Calculated properties

- TiMn<sub>2</sub> [R-3m, No. 166], double counting: fixed, kelvin: 600: PBEsol+DMFT at 600 K with a fixed double counting magnetic-ion share of the DMFT DOS at the gap edge where that share is smaller (0 if gapless or if a wide band sets the gap) 0.0 %
- Cs2KMnO4 [Pmn21]: r2SCAN+U energy cost of O<sub>2</sub> loss 5.60 eV per molecule, mass loss as O<sub>2</sub> in the first decomposition step 3.4 %
- BaCaSn [F-43m, No. 216]: r2SCAN calculated minimum direct band gap 0.64 eV
- ScNiSn [Pnma, No. 62]: PBE total magnetic moment per atom 0.0 μB/atom
- Tl2Hg3Te4 [C2/c]: r2SCAN formation energy per atom -0.3 eV/atom
- SrGd<sub>2</sub>Mg<sub>2</sub> [I4/mmm, No. 139]: PBE largest atomic magnetic moment 7.19 Bohr magnetons, net magnetization 0.00 T, abs(P(E<sub>F</sub>)) 0.0 %, energy advantage of parallel spin alignment over the best alternative arrangement -28 meV per magnetic atom
- KCuMn<sub>2</sub>O<sub>6</sub> [Cmcm, No. 63]: r2SCAN+U (remark: the magnetic order is undecided) total magnetic moment per atom 0.4 μB/atom
- OsIrB [P2<sub>1</sub>3, No. 198]: PBE calculated VBM–CBM gap 0.0 eV